DFT results

compound	case	method	remark	result
hydrogenated amorphous silicon carbonitride (SiCN:H) with 39% H (modelled as Si36N22C28H54)	reaction Si-CH3 + HCl → Si-Cl + CH4 of one molecule with one Si-CH3 bond, at one 1.87 Å bond picked for a low transition state, with the attacked Si bonded to 1 N and 3 C, and the leaving C to 3 H and 1 Si at angles of 111°, 111° and 112° to the bond, at the transition state	r2SCAN+rVV10	the glass is a bond-switching model; the highest of 2 saddles; a higher saddle may lie on the way	imaginary normal-mode frequency with the remainder of the glass matrix immobilized 664 cm⁻¹; distance between the attacked Si and the leaving C 2.09 Å; Si(attacked)–Cl(molecule) distance 3.62 Å; distance between the Cl of the molecule and the transferred H 1.73 Å; d(C_leaving–H_transferred) 1.30 Å
porous low-k organosilicate glass (SiCOH) with two methyl groups per three Si atoms (simulated as Si₂₇C₁₈O₄₅H₅₄)	reaction Si-CH3 + HF → Si-F + CH4 of one molecule with one Si-CH3 bond, at one 1.84 Å bond picked as typical, with the attacked Si bonded to 3 O and 1 C, and the leaving C to 3 H and 1 Si at angles of 111°, 111° and 111° to the bond, at the transition state	r2SCAN+rVV10	the glass is a bond-switching model	imaginary normal-mode frequency with the remainder of the glass matrix immobilized 607 cm⁻¹; distance between the attacked Si and the leaving C 2.10 Å; Si(attacked)–F(molecule) distance 2.03 Å; distance between the F of the molecule and the transferred H 1.27 Å; d(C_leaving–H_transferred) 1.27 Å
hydrogenated amorphous silicon, with 10% H (modelled as H12Si108)	reaction Si-Si + NH3 → Si-NH2 + H-Si of one molecule with one Si-Si bond, at one 2.37 Å bond picked as typical, with the attacked Si bonded to 4 Si, and the leaving Si to 4 Si at angles of 90°, 96° and 116° to the bond, at the transition state	r2SCAN+rVV10	a learned potential made the glass; the highest of 2 saddles	imaginary normal-mode frequency with the remainder of the glass matrix immobilized 201 cm⁻¹; internuclear distance r(Si–Si), attacked atom to leaving atom 3.07 Å; Si(attacked)–N(molecule) distance 1.90 Å; distance between the N of the molecule and the transferred H 1.03 Å; d(Si_leaving–H_transferred) 2.97 Å
hydrogen-free silicon oxycarbide glass with 9 atomic percent carbon (simulated as Si₄₂C₁₀O₆₄)	reaction Si-C + H2 → Si-H + H-C of one molecule with one Si-C bond, at one 1.92 Å bond picked as typical, with the attacked Si bonded to 2 O and 2 C, and the leaving C to 4 Si at angles of 100°, 110° and 113° to the bond, at the transition state	r2SCAN+rVV10	the glass is a bond-switching model; other bonds change too	imaginary normal-mode frequency with the remainder of the glass matrix immobilized 919 cm⁻¹; distance between the attacked Si and the leaving C 2.47 Å; d(Si–H) between the attacked atom and the attacking atom from the molecule 1.68 Å; H–H separation between the attacking and transferring atoms of the molecule 1.00 Å; d(C_leaving–H_transferred) 1.39 Å
amorphous Si₄₀C₄₄H₆₀ (SiC:H, [H] = 42 at.%)	reaction Si-CH3 + NH3 → Si-NH2 + CH4 of one molecule with one Si-CH3 bond, at one 1.86 Å bond picked for a low product, with the attacked Si bonded to 4 C, and the leaving C to 3 H and 1 Si at angles of 107°, 113° and 114° to the bond, at the transition state	r2SCAN+rVV10	the glass is a bond-switching model	imaginary normal-mode frequency with the remainder of the glass matrix immobilized 366 cm⁻¹; distance between the attacked Si and the leaving C 2.84 Å; Si(attacked)–N(molecule) distance 1.90 Å; distance between the N of the molecule and the transferred H 1.06 Å; d(C_leaving–H_transferred) 1.68 Å
organosilica glass (SiCOH) with equimolar CH3 and Si (model composition Si₂₂C₂₂O₃₃H₆₆)	reaction Si-CH3 + NH3 → Si-NH2 + CH4 of one molecule with one Si-CH3 bond, at one 1.85 Å bond picked as typical, with the attacked Si bonded to 3 O and 1 C, and the leaving C to 3 H and 1 Si at angles of 110°, 111° and 112° to the bond, at the transition state	r2SCAN+rVV10	the glass is a bond-switching model	imaginary normal-mode frequency with the remainder of the glass matrix immobilized 1305 cm⁻¹; distance between the attacked Si and the leaving C 2.28 Å; Si(attacked)–N(molecule) distance 1.86 Å; distance between the N of the molecule and the transferred H 1.35 Å; d(C_leaving–H_transferred) 1.34 Å
amorphous SiO2 of low density	reaction Si-O + H2O → Si-OH + H-O of one molecule with one Si-O bond, at one 1.63 Å bond picked as typical, with the attacked Si bonded to 4 O, and the leaving O to 2 Si at an angle of 127° to the bond, at the transition state	r2SCAN+rVV10	the glass is a bond-switching model	imaginary normal-mode frequency with the remainder of the glass matrix immobilized 228 cm⁻¹; distance between the attacked Si and the leaving O 1.89 Å; Si(attacked)–O(molecule) distance 1.78 Å; distance between the O of the molecule and the transferred H 1.37 Å; d(O_leaving–H_transferred) 1.08 Å
BPSG (Si₂₈B₆P₄O₇₅ model, Si:B:P = 14:3:2)	reaction P=O + NH3 → P(NH2)-OH of one molecule with one P=O bond, at one 1.46 Å bond picked for a low product, with the attacked P bonded to 4 O, and the double bond's O to 1 P, at the transition state	r2SCAN+rVV10	the glass is a bond-switching model	imaginary normal-mode frequency with the remainder of the glass matrix immobilized 1228 cm⁻¹; distance from the attacked P to the double bond's O 1.57 Å; P(attacked)–N(molecule) distance 1.85 Å; distance between the N of the molecule and the transferred H 1.33 Å; distance from the double bond's O to the transferred H 1.18 Å
a-SiO_x with x = 1.5 (simulation cell: Si₄₄O₆₆)	reaction Si-Si + NH3 → Si-NH2 + H-Si of one molecule with one Si-Si bond, at one 2.34 Å bond picked as typical, with the attacked Si bonded to 2 O and 2 Si, and the leaving Si to 4 Si at angles of 96°, 97° and 104° to the bond, at the transition state	r2SCAN+rVV10	the glass is a bond-switching model; the highest of 2 saddles	imaginary normal-mode frequency with the remainder of the glass matrix immobilized 147 cm⁻¹; internuclear distance r(Si–Si), attacked atom to leaving atom 3.25 Å; Si(attacked)–N(molecule) distance 1.90 Å; distance between the N of the molecule and the transferred H 1.02 Å; d(Si_leaving–H_transferred) 2.29 Å
amorphous organosilica (SiCOH) with a quarter of its siloxane linkages replaced by Si-CH₂-Si (represented by Si₃₂C₁₆O₄₈H₃₂)	reaction Si-C + HCl → Si-Cl + H-C of one molecule with one Si-C bond, at one 1.84 Å bond picked as typical, with the attacked Si bonded to 3 O and 1 C, and the leaving C to 2 H and 2 Si at angles of 105°, 106° and 132° to the bond, at the transition state	r2SCAN+rVV10	the glass is a bond-switching model	imaginary normal-mode frequency with the remainder of the glass matrix immobilized 160 cm⁻¹; distance between the attacked Si and the leaving C 2.06 Å; Si(attacked)–Cl(molecule) distance 2.55 Å; distance between the Cl of the molecule and the transferred H 2.37 Å; d(C_leaving–H_transferred) 1.11 Å
silicon-rich hydrogenated amorphous silicon nitride (SiN:H) with 13% H (modelled as Si52N56H16)	reaction Si-Si + H2O → Si-OH + H-Si of one molecule with one Si-Si bond, at one 2.37 Å bond picked for a low product, with the attacked Si bonded to 3 N and 1 Si, and the leaving Si to 3 N and 1 Si at angles of 98°, 98° and 117° to the bond, at the transition state	r2SCAN+rVV10	the glass is a bond-switching model	imaginary normal-mode frequency with the remainder of the glass matrix immobilized 1453 cm⁻¹; internuclear distance r(Si–Si), attacked atom to leaving atom 2.73 Å; Si(attacked)–O(molecule) distance 1.82 Å; distance between the O of the molecule and the transferred H 1.30 Å; d(Si_leaving–H_transferred) 2.38 Å
amorphous SiO2 with one OH group to six Si (modelled as Si36O75H6)	reaction Si-OH + HCl → Si-Cl + H2O of one molecule with one Si-OH bond, at one 1.62 Å bond picked as typical, with the attacked Si bonded to 4 O, and the leaving O to 1 H and 1 Si at an angle of 122° to the bond, at the transition state	r2SCAN+rVV10	the glass is a bond-switching model; leaves out any barrier to the bond's final parting	imaginary normal-mode frequency with the remainder of the glass matrix immobilized 51 cm⁻¹; distance between the attacked Si and the leaving O 1.76 Å; Si(attacked)–Cl(molecule) distance 2.57 Å; distance between the Cl of the molecule and the transferred H 2.06 Å; d(O_leaving–H_transferred) 1.01 Å